First-principles data

Zr-Co-Pb compound Zr5CoPb3 in P63/mcm, Cu substituting for Co, 1 out of 4 / rev-vdW-DF2 / average DOS within approximately ±0.4 eV of the Fermi level: 0.889 states/eV per atom
Pb6S2Se3Te in P3m1, Sb substituting for Se (site 1 of 3), 1 in 12 / hybrid DFT (HSE06) / theoretical largest eigenvalue gap in the neighborhood of the Fermi level: 0.647 eV / theoretical energy of the lowest unoccupied state relative to the highest occupied state: 0.000 eV